Simulation summary

[r2SCAN meta-GGA] cubic Mo in Im3̄m, #229, Cl-S pair (Cl on Mo's site and S on Mo's site), 108-site supercell, 3.09 Å apart on lattice sites 3.15 Å apart, no shared host neighbours: shortest S-Mo interatomic distance = 2.45 angstrom, off-centre shift of sulfur relative to its lattice site = 0.57 angstrom
[PBEsol on HSE06 geometries] baddeleyite-type HfO₂, complex formed by the lithium interstitial and carbon incorporated on the oxygen sublattice, charge 0, spin 1/2, on the O site with 4 Hf at a mean 2.20 Å, about C1 symmetry, nucleus: O with 3 Hf at 2.07 to 2.17 Å and 1 Li at 2.08 Å, 2.79 Å from the atom with the most spin: Fermi contact hyperfine coupling a_iso of ¹⁷O = -6.81 MHz, ¹⁷O anisotropic HFCC A_aniso (A∥ = A_iso + 2A_aniso) = -3.60 MHz, electric quadrupole interaction constant eQV_zz/h of O-17 = 1.06 MHz, atomic spin population (Voronoi partitioning) = 0.024 electrons
[r²SCAN with HSE06 band edges] zinc-blende ZnS in F-43m, Ru on Zn's site (remark: less sure for a partly filled d or f shell; the host's gap may be too narrow): trap level Et − Ev (2+/+) = 0.69 eV, trap depth Ec − Et (2+/+) = 2.69 eV, trap level Et − Ev (+/0) = 1.47 eV, trap depth Ec − Et (+/0) = 1.91 eV, trap level Et − Ev (0/-) = 2.20 eV, trap depth Ec − Et (0/-) = 1.17 eV
[RPBE on r²SCAN geometries] cubic ZrC in Fm3̄m, #225, tin incorporated on the carbon sublattice (remark: not checked against measurements): heat of solution of tin (references: bulk Sn, diamond-phase carbon) = 5.64 eV
[r²SCAN with half a core hole] amorphous In-Zn oxide (In:Zn = 1:1), O atom (neighbours Zn at 1.92 Å (which has 4 O), In at 2.10 Å (5 O), In at 2.25 Å (7 O)), defect-free, quenched sample 7, 1 eV broadening, energy scale calibrated to ZnO's measured peak (remark: not checked against measurements; a learned potential made the glass): O K-edge σ_abs at peak 1 of 4 = 1.13 Mb, σ_abs at O K-edge peak 2 of 4 = 0.73 Mb, maximum cross-section of the 3rd of 4 peaks in the O K-edge absorption spectrum = 0.70 Mb, O K-edge NEXAFS peak height (absolute cross section, 4th of 4 peaks) = 0.53 Mb
[r²SCAN+rVV10] adsorbate-free amorphous Al₂O₃, etch step *AlF2 + HF(g) → *AlF2-F + H (on 1 O), where F is shared with Al (HF splitting its H-F bond; once the site has reacted with 2 HF), at a site with one Al that starts bonded to F at 1.67, F at 1.75, O at 1.87, O at 1.89 and O at 1.94 Å, 1.11 nm² cell (remark: not checked against measurements; a barrierless path may exist; a higher saddle may lie on the way; one patch of a glass that a learned potential made; the molecule first splits at other atoms; the saddle covers only a later part of the step): activation barrier from an intermediate = 0.72 eV, energy of the transition state with respect to the infinitely separated reactants = -0.54 eV
[r²SCAN+rVV10] otherwise uncovered (110) surface of GaSb, reaction AsH2C(CH3)3(g) + CH3* → AsHC(CH3)3* + CH4(g) (exchange with a surface group; the molecule's H atom bonds to the surface group's C atom, and the rest of the molecule stays on the surface) at a surface Ga atom, neighbouring Sb capped by H, 1.58 nm² simulation cell: Bader atomic charge Q(Ga) of the reacting atom in the transition-state structure = 0.59 e, Bader atomic charge Q(C) of the reacting atom in the transition-state structure = -0.45 e, Bader atomic charge Q(As) of the reacting atom in the transition-state structure = 0.29 e, Bader atomic charge Q(H) of the reacting atom in the transition-state structure = 0.17 e
[RPBE at r²SCAN's lattice] HfZrO₄ in Pc, #7, complex formed by tungsten incorporated on the hafnium sublattice and silicon incorporated on the hafnium sublattice, polar orthorhombic phase, Hf and Zr in alternate (001) planes, charge +2, C1 symmetry, local vibrational mode: the highest of 3 found about its light atoms (remark: its lab check passed, but had no case like this): harmonic wavenumber for a supercell of 96 lattice sites with single-k-point sampling = 858 cm-1